Computed values

| Formula | Space group | System | Method | Remark | Result |
|---|---|---|---|---|---|
| In2GaAlSe4 | C2 | (001) plane strained biaxially by +4.5%, remaining dimensions unchanged | LDA | - | strain energy 19.30 meV atom⁻¹; ⟨σ∥⟩ (tension positive) 2.421 GPa |
| InGeCrF6 | P3 | uniaxially strained by -1.5% along [11-20] | rVV10 | - | net magnetic moment μ 0.33 μB per atom |
| CsClF2 | C2/m | - | GGA-PBEsol | doubtful | lattice parameter a 8.574 Å; c lattice constant 5.595 Å |
| Zr3NbPd8 | C2/m | - | LDA | - | theoretical electronic band gap 0.00 eV |
| Mg2ZnSSe2 | Imm2 | - | r²SCAN | - | ΔEf -1.30 eV atom⁻¹ |
| Cu2CdSiS2Te2 | C2 | uniaxially strained by -1% along [001] | HSE06 | - | theoretical electronic band gap 1.69 eV |
| W2Cu | P-3m1 | - | SevenNet-0 (machine-learned potential) | - | mean atomic volume 15.0 Å^3/atom |
| moganite (silica) | - | (100) in-plane biaxial strain of +1.5% | TM | - | strain energy 0.706 meV atom⁻¹; ⟨σ∥⟩ (tension positive) 0.994 GPa |